{"formula": "interstitial H at the Σ7 (321)[-111] symmetric tilt grain boundary in CsCl-type RuAl", "case": "solute coverage of 1.0 nm⁻²", "xc": "PBEsol + Landauer transport", "remark": "the same calculation in r2SCAN missed its lab check on pure metals' clean boundaries; may not be converged", "added area-specific resistance vs. the undoped boundary [fΩ m²]": 0.13, "AR [fΩ m²]": 1.20, "mean electron reflectivity [%]": 62.1, "G/A (Landauer) [×10¹⁵ S/m²]": 0.5180}
{"formula": "chlorine incorporated on aluminum sites at the Σ9 symmetric tilt GB (plane (221), rotation axis [11̄0]) in CsCl-type NiAl", "case": "solute coverage of 1.35 nm⁻²", "xc": "PBEsol + Landauer transport", "remark": "the same calculation in r2SCAN missed its lab check on pure metals' clean boundaries; a lower structure may exist; may not be converged", "added area-specific resistance vs. the undoped boundary [fΩ m²]": 0.030, "AR [fΩ m²]": 1.09, "mean electron reflectivity [%]": 53.7, "G/A (Landauer) [×10¹⁵ S/m²]": 0.4925}
{"formula": "Cl replacing Si at a (110) twin boundary in NiSi (MnP-type)", "case": "solute coverage of 1.47 nm⁻²", "xc": "PBEsol + Landauer transport", "remark": "the same calculation in r2SCAN missed its lab check on pure metals' clean boundaries", "added area-specific resistance vs. the undoped boundary [fΩ m²]": 0.41, "AR [fΩ m²]": 1.55, "mean electron reflectivity [%]": 49.0, "G/A (Landauer) [×10¹⁵ S/m²]": 0.3149}
{"formula": "Mg at the Σ5 (210)[001] symmetric tilt grain boundary of Ir (fcc)", "case": "replacing Ir, 6.05 solute atoms per nm²", "xc": "LAK + Landauer transport", "remark": "the same calculation in r2SCAN missed its lab check on pure metals' clean boundaries; may not be converged", "added area-specific resistance vs. the undoped boundary [fΩ m²]": 0.556, "AR [fΩ m²]": 1.04, "mean electron reflectivity [%]": 67.8, "G/A (Landauer) [×10¹⁵ S/m²]": 0.6510}
{"formula": "Cu at the Σ3 (112)[11̄0] coherent twin boundary in bcc Mo", "case": "replacing Mo, 8.22 solute atoms per nm²", "xc": "PBEsol + Landauer transport", "remark": "the same calculation in r2SCAN missed its lab check on pure metals' clean boundaries; may not be converged", "added area-specific resistance vs. the undoped boundary [fΩ m²]": 0.193, "AR [fΩ m²]": 0.842, "mean electron reflectivity [%]": 51.1, "G/A (Landauer) [×10¹⁵ S/m²]": 0.6070}
{"formula": "Co substituting for Si at the asymmetric 61.9° grain boundary (1 -5 5)/(-7 -1 1) (Σ17) in fluorite CoSi2", "case": "antisite coverage 1.98 atoms/nm², most stable arrangement identified", "xc": "LAK + Landauer transport", "remark": "the same calculation in r2SCAN missed its lab check on pure metals' clean boundaries; includes any change in the boundary's own structure; may depend on the cell's size; without spin, though a magnetic state lies lower; may not be converged", "added area-specific resistance vs. the undoped boundary [fΩ m²]": 0.060}
{"formula": "Ta impurity at the fcc Cu Σ9 (221)[11̄0] symmetric tilt GB", "case": "replacing Cu, 2.61 solute atoms per nm²", "xc": "r2SCAN + Landauer transport", "remark": "this method missed its lab check on pure metals' clean boundaries; may not be converged", "added area-specific resistance vs. the undoped boundary [fΩ m²]": 0.546, "AR [fΩ m²]": 0.795, "mean electron reflectivity [%]": 47.6, "G/A (Landauer) [×10¹⁵ S/m²]": 0.5981}
{"formula": "hcp-Ru Σ7 (0001) twist GB with B at the boundary", "case": "interstitial impurity, 0.75 impurity atoms per nm²", "xc": "LAK + Landauer transport", "remark": "the same calculation in r2SCAN missed its lab check on pure metals' clean boundaries; the solute changed the boundary's structure; may not be converged", "added area-specific resistance vs. the undoped boundary [fΩ m²]": -0.020, "AR [fΩ m²]": 0.613, "mean electron reflectivity [%]": 50.9, "G/A (Landauer) [×10¹⁵ S/m²]": 0.8310}
{"formula": "O interstitial at the asymmetric Σ27 (1 4̄ 1)/(1̄1 4̄ 5) grain boundary in fcc Rh (35.4° misorientation)", "case": "MLFF-screened site, rank 1 out of 146 counting from the most stable, areal solute concentration 1.09 atoms/nm²", "xc": "PBEsol + Landauer transport", "remark": "the same calculation in r2SCAN missed its lab check on pure metals' clean boundaries", "added area-specific resistance vs. the undoped boundary [fΩ m²]": -0.009, "AR [fΩ m²]": 0.447, "average reflection probability R for electrons incident from the (1 4̄ 1) grain [%]": 51.3, "average reflection probability R for electrons incident from the (1̄1 4̄ 5) grain [%]": 50.9, "G/A (Landauer) [×10¹⁵ S/m²]": 1.143}
{"formula": "Zn substituting for Sc at the Σ5 (210)[001] symmetric tilt grain boundary in L12 Al3Sc", "case": "0.89 solute atoms per nm²", "xc": "PBEsol + Landauer transport", "remark": "the same calculation in r2SCAN missed its lab check on pure metals' clean boundaries; may not be converged", "added area-specific resistance vs. the undoped boundary [fΩ m²]": 0.17, "AR [fΩ m²]": 1.65, "mean electron reflectivity [%]": 48.8, "G/A (Landauer) [×10¹⁵ S/m²]": 0.2964}
{"formula": "Mo substituting for Si at the asymmetric 60° grain boundary (-9 3 4)/(-5 -1 20) in C11b MoSi2", "case": "lowest arrangement found, 3.32 antisite atoms per nm²", "xc": "LAK + Landauer transport", "remark": "the same calculation in r2SCAN missed its lab check on pure metals' clean boundaries; includes any change in the boundary's own structure; sensitive to the cell, as the crystal has few channels; may not be converged", "added area-specific resistance vs. the undoped boundary [fΩ m²]": 7.5}
{"formula": "Al-substituted (Rh site) asymmetric 52.2° Σ75 (3 4̄ 0)/(2 1̄1 10) boundary in RhAl (CsCl type)", "case": "antisite coverage 6.01 atoms/nm², most stable arrangement identified", "xc": "LAK + Landauer transport", "remark": "the same calculation in r2SCAN missed its lab check on pure metals' clean boundaries; includes any change in the boundary's own structure", "added area-specific resistance vs. the undoped boundary [fΩ m²]": -0.63}
{"formula": "Co substituting for Al at the (112)[1-10] symmetric tilt grain boundary in θ-CuAl2", "case": "1.21 solute atoms per nm²", "xc": "r2SCAN + Landauer transport", "remark": "this method missed its lab check on pure metals' clean boundaries; may include another fault beside the boundary; a lower structure may exist; a lower, rearranged form isn't counted; may not be converged", "added area-specific resistance vs. the undoped boundary [fΩ m²]": 0.11, "AR [fΩ m²]": 0.698, "mean electron reflectivity [%]": 41.0, "G/A (Landauer) [×10¹⁵ S/m²]": 0.5870}
{"formula": "substitutional C on Si sites at the (131) twin boundary in C54 TiSi₂", "case": "2.74 solute atoms nm⁻², cell setting with a shortest and c longest", "xc": "r2SCAN + Landauer transport", "remark": "this method missed its lab check on pure metals' clean boundaries; may not be converged", "added area-specific resistance vs. the undoped boundary [fΩ m²]": 0.050, "AR [fΩ m²]": 2.00, "mean electron reflectivity [%]": 55.5, "G/A (Landauer) [×10¹⁵ S/m²]": 0.2778}